At the HSE06 level, ordered CuIn0.5Ga0.5Se2 (No. 82) shows a computed least direct gap of 1.12 eV.
According to HSEsol, Pt2CsS3 (No. 166) has a computed least direct gap of 2.26 eV, a computed band gap with spin-orbit coupling of 2.13 eV, a density of 6.82 g/cm³ and an energy above competing phases of -52 meV/atom.
At the HSE06 level, K3AuSn2O3 (P-3m1) shows a computed least direct gap of 1.82 eV.
At the r²SCAN level, chalcopyrite-type LiPN2 shows a computed least direct gap of 5.23 eV.
According to PBE, Sr2SiO4 (No. 139) has a computed least direct gap of 4.63 eV.
According to HSE06, KNa3O2 (I-42d) has a computed least direct gap of 3.27 eV, a density of 2.41 g/cm³ and an energy above competing phases of 52 meV/atom.
In experiments on BaAl2S4 (cubic, Pa-3), the band gap is 4.1 eV. At the r²SCAN level, BaAl2S4 (Fddd) shows a computed least direct gap of 4.08 eV.
According to HSE06, CsTe (No. 71) has a computed least direct gap of 2.04 eV.